DFT results

With PBEsol+DMFT, we obtain for CsCrO2 (Fd-3m) a long-time d-shell moment in the paramagnet (maximum over sites) of 2.688 μ_B and a max. d-shell μ_inst of 2.957 μ_B.
With r2SCAN, we obtain for Ga2CrTeO8 (Cmmm, orthorhombic) (+2.4% (001) biaxial strain) a longest Ga–X distance (X = first-shell neighbor) of 2.078 Å and an ε⊥ (normal to the (001) plane) of -1.304 %.
With r2SCAN, we obtain for Ti3NbZn8 (P3m1, trigonal) a DOS near EF (about ±0.4 eV) of 0.526 states/eV per atom, a spin polarisation near the Fermi level of -22.40 % and a largest single-site spin moment (m_max) of 1.069 μ_B.
With PBEsol+SOC, we obtain for GdOH (R-3m, rhombohedral) (+3% (0001) biaxial strain) a net magnetization of 2.32 Bohr magnetons per atom.
With WC, we obtain for GeSi5 (P-3m1, trigonal) a computed lowest direct bandgap of 1.008 eV.
With SevenNet-l3i5 (machine-learned potential), we obtain for Ir8Ni (I4/mmm) a formation energy of 0.00 eV per atom.
With PET-MAD-S 1.6 (machine-learned potential), we obtain for GeSn3TeSe3 (Amm2, orthorhombic) a minimum optical phonon frequency ω_min at the Γ point (imaginary modes negative) of -91.32 cm⁻¹.
With HSE06, we obtain for thoreaulite (SnTa2O6) an absorption edge at α = 10 μm⁻¹ of 3.496 eV, a reflectivity R(λ = 589 nm) of 17.11 %, a real part of the complex refractive index at 589 nm of 2.411, an imaginary part of the refractive index at 589 nm of 0.000, a real part of the complex refractive index at 193 nm of 2.325 and an imaginary part of the refractive index at 193 nm of 1.451. Experimentally, SnTa2O6 (C2/c) has a refractive index of 2.418 (at 589 nm, middle principal value).
With HISS, we obtain for C4H4S2 (P2_1, monoclinic) a computed bandgap of 3.30 eV.
With PET-OMat-S (machine-learned potential), we obtain for Rb2PbTe2 (Ibam, orthorhombic) a cell volume per atom of 48.7 Å^3/atom.
With PBEsol, we obtain for Nb4CrMn3 (P4/mmm) a net magnetization of 0.03 Bohr magnetons per atom.
Calculations on stannite Cu2CdSnTe4 (-1.2% (110) biaxial strain) with r2SCAN (remark: doubtful: the gap is so narrow that the bands may be crossed or inverted) yield a computed bandgap of 0.11 eV.
With r2SCAN, we obtain for C18H8N4O2 (C2/m, monoclinic) (at 1 gigapascals) a hole effective mass mh* harmonically averaged over directions of 1.806 m_0.
Calculations on SnS2 (P2_1/c, monoclinic) with r²SCAN+rVV10 yield a ⟨dNN⟩ (Sn site, 4-fold coordination) of 2.412 Å.
Calculations on Zr3NbAl2C2 (P-6m2, hexagonal) with r2SCAN yield a formation energy of -0.73 eV per atom.
Calculations on FeCoPI (Pmm2, orthorhombic) with rev-vdW-DF2 yield a formation energy of -0.11 eV per atom.
Calculations on MnFe6Ge6 (P6/mmm) (+2% uniaxial strain along [11-20], other dimensions held) with PBEsol yield a DOS near EF (about ±0.4 eV) of 0.911 states/eV per atom, a spin polarisation near the Fermi level of -49.60 %, a largest single-site spin moment (m_max) of 3.608 μ_B, an E_strain of 4.355 meV per atom and a uniaxial normal stress (compression negative) of 5.239 GPa.
With r2SCAN, we obtain for KCu2PSe4 (I222) a formation energy of -0.44 eV per atom.
With r2SCAN, we obtain for Ca4VBi5O13 (Pm, monoclinic) a net magnetization of 0.09 Bohr magnetons per atom.
Calculations on HgPb2SnS4 (C2/m) with TM yield a computed lowest direct bandgap of 0.405 eV.
With MACE-MPA-0 (machine-learned potential), we obtain for Ti3Se (Cmcm) a minimum optical phonon frequency ω_min at the Γ point (imaginary modes negative) of 92.62 cm⁻¹.
Calculations on BaSrSnS4 (P21/m) with r2SCAN yield a computed lowest direct bandgap of 2.750 eV.
With MACE-MPA-0 (machine-learned potential), we obtain for Ba3Sr3Ir3Al2Ga (Cm, monoclinic) a cell volume per atom of 35.4 Å^3/atom.
With HSE06, we obtain for RuPt3Al4 (P4/mmm) (remark: without LO-TO splitting) an ω_max(Γ) of 390 cm⁻¹.
Calculations on SnGeSSe (P2_1/m, monoclinic) (-2% (001) biaxial strain) with r²SCAN+rVV10 yield a length of lattice vector a of 4.356 Å, a b of 3.820 Å, a c lattice constant of 11.32 Å, a crystal density of 5.330 g/cm^3, a ⟨dNN⟩ of 2.517 Å and a shortest Ge nearest-neighbour distance of 2.435 Å.
Calculations on Hf2Si2CGe3 (Cmm2, orthorhombic) with LDA yield a computed bandgap of 0.00 eV.
With PBEsol, we obtain for a sheet of Sn2GeSe6 (+1% biaxial strain in its plane) an IP of 5.88 eV.
Calculations on Nb4Mo (I4/m, tetragonal) with PET-OMat-S (machine-learned potential) yield a compression modulus of 184 GPa.
With rev-vdW-DF2, we obtain for AuS2Cl (C2221) (-0.5% uniaxial strain along [100]) a cell volume per atom of 24.4 Å^3/atom.
Calculations on Mg2FeH6 (Fm-3m) (+4.5% shear strain between [110] and [001]) with MACE-MPA-0 (machine-learned potential) yield an E_strain of 2.890 meV per atom and a shear stress of 2.867 GPa.
Calculations on CuMnPO5 (P-1, triclinic) with r2SCAN yield a cell volume per atom of 11.1 Å^3/atom.
Calculations on InAl5P2As4 (P3m1) (at 1.5 GPa) with r2SCAN yield a cell volume per atom of 22.5 Å^3/atom.